Calculated properties

r²SCAN predicts that an O atom (neighbours Zn at 2.08 Å (which has 4 O), In at 2.17 Å (5 O), In at 2.25 Å (6 O), In at 2.27 Å (6 O); 2.4 Å from the defect) at interstitial H (charge 0; as H on metal; nearest metals In at 2.4 Å, Zn at 2.7 Å, Zn at 2.8 Å, Zn at 3.0 Å and In at 3.1 Å) in In-Ga-Zn oxide (amorphous, 3:1:2 metal atomic ratio) (remark: a learned potential made the glass; the structure isn't a minimum in HSE06; this form is never the stable one in HSE06) has a s contribution to the local spin moment in the PAW sphere of 0.003 electrons and a p-orbital spin population in the atom's PAW sphere of 0.065 electrons.